Task: estimate the DFT-r2SCAN result for modified-fluorite RuO₂ (111) (top layer 3 O, then O).
Answer: surface relaxation Δz of the outer O atoms (relative to the slab center, outward positive) -0.08 Å

Q: What does DFT-r2SCAN give for CuAs₂O₆ (100) (space group C2/c, No. 15) (top layer half a plane of Cu, then O)?
A: The surface relaxation Δz of the outer Cu atoms (relative to the slab center, outward positive) is -0.80 Å.